First-principles data

Compound & Symmetry & Case & Method & Remark & Result & experimental value \\
\hline
α-cristobalite SiO2(101) with 4.9 NH2 per nm² & - & etch step (*O)3Si(NH2) + HF(g) + NH3(g) → (*O)2SiF(NH2) + *OH + NH3(g) (HF breaking the Si-O back bond, with NH3 as the proton's relay), 1.63 nm² supercell & transition-state theory on HSE06-D3(BJ)//r2SCAN+rVV10 with a CCSD(T) cluster correction & r2SCAN+rVV10 missed its lab check on barriers; the products lie above the transition state; the surface is metastable, as it has a lower form & log10(k/s⁻¹) for barrier crossing from the adsorbed state at 25 °C -6.1; log10(k/s⁻¹) for barrier crossing from the adsorbed state at 250 °C 1.4; log10(k/s⁻¹) for barrier crossing from the adsorbed state at 600 °C 5.5 & - \\
cubic intermetallic Sc₂Ni & Fd3̄m, No. 227 & - & DFT (r2SCAN) & - & a-axis lattice constant 12.065 Å & a = 12.12 Å (Ti2Ni type) \\
the gas-phase reaction Si2H6 → SiH3SiH + H2 & - & - & RPBE//PBE0-D3(BJ) & not checked against measurements & enthalpy change for the reaction at 298 K 216.6 kJ mol⁻¹ & - \\
orthorhombic MoI₄ (molybdenum(IV) iodide) & Cmc2₁, No. 36 & - & rev-vdW-DF2 & open d shells are described poorly without a U & mean atomic volume 34 Å³ per atom & - \\
H₃O⁺-mediated acid hydrolysis of SiH₃-F at the silicon–fluorine bond in aqueous media & - & associative attack at 1 molar etchant, with 3 more water molecules included explicitly & ωB97M-V/C-PCM//B3LYP-D4 & this method missed its lab check; probably too high, as the hydronium must stay beside the bond & free energy of activation ΔG_act (25 °C, max. rise from reactants or any prior minimum) 73.6 kJ mol⁻¹; log10 of the Eyring rate constant per bond (s⁻¹) at 25 °C and 1 M etchant -0.1 & - \\
low-density amorphous InGaZnO₄ (5.24 g/cm³) & - & O atom (bonded to 3 Ga at 1.85 to 1.91 Å), quenched structure 1, no defects & r2SCAN with semicore states & such values missed their lab check; a learned potential made the glass & C_Q(¹⁷O) 5.00 MHz & - \\
thermal ALD of Ir on Ir(211) from Ir(CH2CHCH2)3, then O3 & - & doses: 10 Pa for 2 s then 100 Pa for 10 s, with 5 s purges & a mean-field microkinetic model on rev-vdW-DF2 (worse than guessing on published processes) & this model missed its lab check; every site acts as a step edge in the model; the precursor already loosens a ligand as it lands; the model has no sink for the precursor's carbon, so any that stays limits growth; saturation is unsure, as dense layers rebuild the surface; rests on which adsorbates are assumed to crowd each other; the precursor may go on decomposing, so the real window may end far lower; the film may be impure; near this end, the cycles swing, perhaps falsely, and their mean is taken & bottom of the ALD process temperature window, scan of 50–400 °C 250 °C & - \\
reaction AsO₂I(g) + e⁻ → AsOI⁺(g) + O⁻(g) + e⁻ & - & - & B2GP-PLYP-D3(BJ)//ωB97X-D3(BJ) & not checked against measurements & E_th (thermochemical, 0 K) 11.04 eV & - \\
amorphous ZrO2 on amorphous Al2O3 & - & O vacancy (charge +1; spin moment 1 μB; 3.1 Å into the amorphous ZrO2 from the interface; nearest its centre are Zr at 2.4 Å, Zr at 2.4 Å and O at 2.5 Å) in a stack & PBEsol on HSE06 geometries & atoms' shifts narrowly missed their lab check; one small model of the interface; includes a wider rearrangement of the stack & defect-induced Zr 3d BE shift without final-state effects (one atom 2.4 Å from the defect center, lower signed value of the 2 site types there) -0.11 eV; initial-state Zr 3d core-level shift (CLS) in binding energy due to the defect for a single atom at 2.4 Å from its centre (higher in value of 2 inequivalent sites there) 0.20 eV; change in initial-state O 1s binding energy caused by the defect at one atom 2.5 Å from its centre 0.25 eV; change in initial-state O 1s binding energy caused by the defect at one atom 2.6 Å from its centre 0.04 eV; change in initial-state O 1s binding energy caused by the defect at one atom 2.8 Å from its centre 0.01 eV; change in initial-state O 1s binding energy caused by the defect at one atom 2.9 Å from its centre 0.55 eV & - \\
H₂O₂ adsorbed on Rh(111) with a precoverage of 6.0 CH₃C nm⁻² & - & 1.01 nm² surface supercell & optB88-vdW//rev-vdW-DF2 & the same calculation in rev-vdW-DF2 missed its lab check on clean surfaces & adsorption energy E_ads (negative = bound) -0.74 eV & - \\
BPSG dielectric containing three boron and two phosphorus atoms per 14 silicon atoms (represented by Si₂₈B₆P₄O₇₅) & - & reaction P-O + H2O → P-OH + H-O of one molecule with one P-O bond, one representative bond, r = 1.56 Å, attacked atom P (neighbors O ×4), leaving atom O (neighbors P ×1, Si ×1, bond angle 151°) & transition-state theory on r2SCAN+rVV10 & not checked against measurements; the glass is a bond-switching model; other bonds change too; may be several orders of magnitude too high; the highest of 2 saddles; the H passes by way of another atom; includes the molecule's move from another atom, where it may react more easily; a higher saddle may lie on the way; no tunnelling or back reaction & log10(k/s⁻¹) at 25 °C, with the molecule already next to the bond -21.6 & - \\
Y-substituted polar orthorhombic HfO₂ with Y on 6.25% of cation sites and 1.56% of the O sites vacant to compensate it & - & (001) film, -2% biaxial strain, one Hf₃₀Y₂O₆₃ SQS & DFT-PBEsol & not checked against measurements & unit-cell parameter a 5.136 Å; lattice constant b 4.932 Å; c 5.141 Å & - \\
clean Ge(100)-p(2×2) with buckled dimers & - & Cl atom (in BCl2; bonded to B; one of 2 alike) of reacted BCl3 (split into BCl2 (on Ge) and Cl (on Ge)), areal coverage of 0.78 per square nanometer & r2SCAN ΔSCF on r2SCAN+rVV10 geometries & not checked against measurements; other products may be lower & initial-state contribution to the chlorine 2p3/2 chemical shift from chlorine bonded to boron in BCl₃ vapour -0.07 eV & - \\
gaseous [GaI3]2 & - & - & PBE0-D3(BJ) & - & dipole moment 0.59 D; energy of the highest occupied molecular orbital -7.71 eV; calculated H-L gap 4.50 eV; zero-point vibrational energy 12.7 kJ mol⁻¹; S°(298 K) 573 J/(mol K); harmonic vibrational frequency of the most intense IR band 213 cm⁻¹ & - \\
a-InGaZnO (In:Ga:Zn = 2:1:2) & - & O atom (bonded to 3 In and 1 Zn; 2.70 Å from the defect) at interstitial H (charge -1; as H on metal; nearest metals Zn at 1.7 Å, In at 1.8 Å, In at 2.4 Å, In at 3.1 Å and Zn at 3.6 Å) & DFT (r2SCAN) & such values missed their lab check; a learned potential made the glass; usually not the lowest form at this charge & C_Q(¹⁷O) -1.85 MHz; η (EFG) 0.58 & - \\
decomposition of chemisorbed or physisorbed AlFI₂ to surface-bound AlFI and I on Al/Ir-terminated IrAl(110) & - & - & optB88-vdW//rev-vdW-DF2 & this method puts whole depositions too far uphill & reaction energy with each species adsorbed separately 0.05 eV & - \\
two H trapped at one O vacancy in amorphous In–Ga–Zn–O with an In:Ga:Zn cation ratio of 3:2:1 & - & - & HISS & a learned potential made the glass; not checked against measurements & reaction energy per H for filling the vacancy with H from H₂(g), standard deviation over sites (q = 0 empty, q = 0 filled, E_F at CBM) 0.27 eV; reaction energy per H for filling the vacancy with H from H₂(g), standard deviation over sites (q = +2 empty, q = 0 filled, E_F at CBM) 0.30 eV & - \\
0.5 ML O(3-fold hollow)/Mo(110)-(2×1) & - & C atom (bonded to H and 2 C, and to 2 Mo of the surface) of intact adsorbed (benzene)(1,3-cyclohexadiene)ruthenium, areal coverage of 0.89 per square nanometer & PBEsol ΔSCF on r2SCAN+rVV10 geometries & not checked against measurements; partly dissociated, with a bond stretched by over 18%; at best metastable, as a reacted form is lower & core-level C 1s binding-energy shift (relative to C bonded to H, 2 C and Ru in gaseous Ru(C6H6)(chd), 1.42, 1.42 and 2.21 Å from its heavy neighbours, after adding the adsorbate-free surface's work function) -1.07 eV & - \\
an adlayer of atomic F on Al-terminated Al3Ta(110) & - & 1.4 nm² cell & optB88-vdW//rev-vdW-DF2 & not checked against measurements & E_f per adsorbate at 0.7 nm⁻² (average, referenced to F₂(g)) -4.47 eV; E_f per adsorbate at 4.3 nm⁻² (average, referenced to F₂(g)) -4.50 eV; E_f per adsorbate at 6.5 nm⁻² (average, referenced to F₂(g)) -4.48 eV; E_f per adsorbate at 8.6 nm⁻² (average, referenced to F₂(g)) -4.47 eV & - \\
a-In-Ga-Zn-O (In:Ga:Zn = 1:3:2) containing an F_i defect & - & fluoride site at q = -1, bond lengths F–Zn 1.96 Å and F–Ga 1.98 Å, E_F at the CBM, referenced to ½F₂ & HISS & a learned potential made the glass; not checked against measurements; one site in one model & E^f (q = -1) -4.10 eV & - \\
O vacancy in the vicinity of the a-In₃GaZn₂O₈/a-HfO₂ interface & - & 6.3 Å into the amorphous In3GaZn2O8 from interface 2, total charge +1, reaction: H in the O vacancy → the vacancy + H on a nearby anion & HISS & one path at one site in one model; may include a change elsewhere in the stack; not checked against measurements & E_a,fwd 1.74 eV & - \\
BH₂Cl on Ru(0001) & - & - & RPBE//rev-vdW-DF2 & the same calculation in rev-vdW-DF2 missed its lab check on binding energies & harmonic free energy of adsorption at 10 Pa and 200 °C -0.53 eV; harmonic free energy of adsorption at 10 Pa and 300 °C -0.26 eV; harmonic free energy of adsorption at 10 Pa and 400 °C 0.00 eV & - \\
an O dangling bond (backed by two Al) near the interface of amorphous Al2O3 on monolayer MoS2 & - & 1.2 Å into the amorphous Al2O3 from interface 1 & HSE06+D3(BJ) & one site in one model; shallow levels aren't counted; the defect moves or rebonds away from this site; includes a wider rearrangement of the stack; its depth differs with its charge & stable charge state with the Fermi level at the VBM of monolayer MoS₂ 1 e; most stable charge state for E_F at the CBM of single-layer MoS₂ -1 e & - \\
adsorbed H₂O₂ on a fluorinated monoclinic HfO₂ (1̄11) surface carrying 18.3 F atoms per nm² & - & molecularly adsorbed at 0.76 per nm² & r2SCAN+rVV10 & not checked against measurements; the surface is metastable, as it has a lower form; a bond of the surface opens & adsorption energy (negative if bound) -1.12 eV & - \\